Computed values

AgNi8In3 [R3m], at 5 GPa; r²SCAN-L; electronic density of states near the Fermi level (within about 0.4 eV) 1.040 states/eV per atom
CoSbTe [Pmn2₁, #31]; HSE06 hybrid DFT; calculated electronic band gap 0.0 eV